Calculated properties

Q: What does r2SCAN+U give for Ca5Co2Sc2O12 (C2, No. 5)?
A: The C46 is 5.5 GPa.

Q: What does r²SCAN give for NiGaCr4Se8 (F-43m, No. 216)?
A: The C11 is 122 GPa, the C12 is 53.7 GPa and the C44 is 40.5 GPa.

Task: estimate the r2SCAN+U result for K2MnU3O11 (R-3c).
Answer: C11 204 GPa, C12 120 GPa, C13 52.0 GPa, C33 128 GPa, C44 42.3 GPa and C14 -1.1 GPa

Q: What does r²SCAN give for V2CuZn (Pmma, No. 51)?
A: The C11 is 215 GPa, the C12 is 171 GPa, the C13 is 117 GPa, the C22 is 240 GPa, the C23 is 75.4 GPa and the C33 is 277 GPa.

Task: estimate the r²SCAN result for V2Mn3Al (Cmmm, No. 65).
Answer: C44 108 GPa, C55 110 GPa and C66 58.4 GPa

Task: estimate the r²SCAN result for Na4TiO4 (P-1).
Answer: C44 25.0 GPa, C55 28.5 GPa, C66 31.5 GPa, C14 1.8 GPa, C15 7.8 GPa and C16 -2.3 GPa

Q: What does r²SCAN give for SrNb3O7N (Cm)?
A: The C11 is 157 GPa, the C12 is 96.3 GPa, the C13 is 78.7 GPa, the C22 is 276 GPa, the C23 is 90.7 GPa and the C33 is 168 GPa.

Task: estimate the r²SCAN result for MgRu2P (Cmcm, No. 63).
Answer: C11 285 GPa, C12 101 GPa, C13 102 GPa, C22 199 GPa, C23 118 GPa and C33 364 GPa

Task: estimate the r2SCAN+U+rVV10 result for MnH2P3O10·2H2O (P2/c).
Answer: C46 6.1 GPa

Q: What does r²SCAN give for Co3Ni8 (C2/m, No. 12)?
A: The C11 is 368 GPa, the C12 is 173 GPa, the C13 is 119 GPa, the C22 is 285 GPa, the C23 is 204 GPa and the C33 is 347 GPa.

Task: estimate the r²SCAN result for YScPt4Si2 (Amm2, No. 38).
Answer: C44 91.8 GPa, C55 57.2 GPa and C66 82.2 GPa

Task: estimate the r²SCAN result for Cr2MnRu (P4mm).
Answer: C11 236 GPa, C12 90.4 GPa, C13 88.5 GPa, C33 210 GPa, C44 111 GPa and C66 112 GPa

Q: What does r2SCAN+rVV10 give for TcO2F3 (P-1, No. 2)?
A: The C24 is 2.5 GPa, the C25 is -0.1 GPa, the C26 is 1.4 GPa, the C34 is 0.3 GPa, the C35 is 0.9 GPa and the C36 is 2.5 GPa.

Q: What does r2SCAN+rVV10 give for AgInSiSe4 (I-4, No. 82)?
A: The C11 is 49.2 GPa, the C12 is 19.0 GPa, the C13 is 31.9 GPa, the C33 is 46.3 GPa, the C44 is 20.5 GPa and the C66 is 13.5 GPa.

Task: estimate the r2SCAN+U result for Ca2CoZrO6 (P21/c).
Answer: C46 4.7 GPa

Task: estimate the r²SCAN result for Ag2CrV2S6 (C2/m, No. 12).
Answer: C44 2.4 GPa, C55 2.3 GPa, C66 38.8 GPa, C15 -0.1 GPa, C25 2.2 GPa and C35 0.6 GPa

Task: estimate the r²SCAN result for HoMn2 (Fd-3m, No. 227).
Answer: C11 116 GPa, C12 28.4 GPa and C44 49.5 GPa

Q: What does r2SCAN+rVV10 give for SrIn2S4 (Cccm, No. 66)?
A: The C44 is 19.3 GPa, the C55 is 16.3 GPa and the C66 is 20.3 GPa.

Q: What does r2SCAN+rVV10 give for C9H15BN8 (P-1, No. 2)?
A: The C24 is 1.2 GPa, the C25 is 0.6 GPa, the C26 is -6.2 GPa, the C34 is 0.9 GPa, the C35 is 0.2 GPa and the C36 is -2.3 GPa.

Q: What does r²SCAN give for MgAl2 (Fd-3m, No. 227)?
A: The C11 is 109 GPa, the C12 is 49.5 GPa and the C44 is 40.4 GPa.

Q: What does r²SCAN give for Zr4AuZn3 (Pmm2)?
A: The C44 is 59.9 GPa, the C55 is 25.8 GPa and the C66 is 81.6 GPa.

Task: estimate the r2SCAN+rVV10 result for (NH4)2Mg3(HPO4)4·8H2O (P-1, No. 2).
Answer: C11 100 GPa, C12 30.5 GPa, C13 33.0 GPa, C22 82.9 GPa, C23 34.7 GPa and C33 91.5 GPa

Task: estimate the r²SCAN result for HfMn2 (P6_3/mmc, No. 194).
Answer: C11 200 GPa, C12 22.6 GPa, C13 30.2 GPa, C33 200 GPa and C44 80.9 GPa

Q: What does r²SCAN give for Y3In5O12 (Ia-3d)?
A: The C11 is 214 GPa, the C12 is 105 GPa and the C44 is 59.3 GPa.

Q: What does r²SCAN give for TbMgNi (Cmcm, No. 63)?
A: The C44 is 44.8 GPa, the C55 is 46.3 GPa and the C66 is 30.2 GPa.

Task: estimate the r²SCAN result for TiRhIr (P6_3/mmc, No. 194).
Answer: C11 419 GPa, C12 229 GPa, C13 143 GPa, C33 479 GPa and C44 71.8 GPa

Task: estimate the r²SCAN result for Zr2TiNiIr2Al3 (Amm2, No. 38).
Answer: C11 201 GPa, C12 148 GPa, C13 142 GPa, C22 259 GPa, C23 108 GPa and C33 279 GPa

Q: What does r²SCAN give for Cu2GeTeS2 (Imm2, No. 44)?
A: The C44 is 44.5 GPa, the C55 is 40.5 GPa and the C66 is 19.1 GPa.

Q: What does r2SCAN+U+rVV10 give for RbTiI3 (P1, No. 1)?
A: The C45 is 0.0 GPa, the C46 is -0.1 GPa and the C56 is 0.0 GPa.

Q: What does r2SCAN+rVV10 give for K3OBr (Pm-3m, No. 221)?
A: The C11 is 55.8 GPa, the C12 is 8.5 GPa and the C44 is 11.2 GPa.

Task: estimate the r²SCAN result for CuZnW2O8 (P1, No. 1).
Answer: C24 -9.0 GPa, C25 -23.8 GPa, C26 -30.1 GPa, C34 -26.3 GPa, C35 -32.9 GPa and C36 -18.3 GPa

Task: estimate the r2SCAN+rVV10 result for C18H16MnN5O4 (P-1, No. 2).
Answer: C45 3.9 GPa, C46 -2.0 GPa and C56 -0.8 GPa